Simulation summary

H_i at the Si₃N₄/Al₀.₂₅Ga₀.₇₅N interface for both polarities of Al₀.₂₅Ga₀.₇₅N, 1.4 Å into the amorphous Si3N4 from interface 1, the metal face, (0001), of Al0.25Ga0.75N against Si3N4, bonded to 1 N at charge +1, bonded to 1 Si at charge -1 by HISS (remark: one site in one model; a metastable level in HSE06; the defect moves or rebonds away from this site; the H stays a proton, with its electrons on the stack's own atoms; the same calculation in HSE06 missed its lab check) => transition level above valence band of Al0.25Ga0.75N (0/-1) 2.68 eV
N-vacancy defect near the interface between Al₂O₃ and Al₀.₂₅Ga₀.₇₅N(0001), Al₀.₂₅Ga₀.₇₅N side of interface 1, 4.0 Å in, Ga face (0001) against Al₂O₃, bonded to 2 Al + 2 Ga by HSE (remark: one site in one model; a metastable level; this method missed its lab check) => transition level above valence band of Al0.25Ga0.75N (+3/+2) 0.62 eV, transition level below conduction band of Al0.25Ga0.75N (+3/+2) 3.10 eV, transition level above valence band of amorphous Al2O3 (+3/+2) 0.83 eV, transition level below conduction band of amorphous Al2O3 (+3/+2) 4.61 eV, transition level above valence band of Al0.25Ga0.75N (+2/+1) 0.60 eV, transition level below conduction band of Al0.25Ga0.75N (+2/+1) 3.12 eV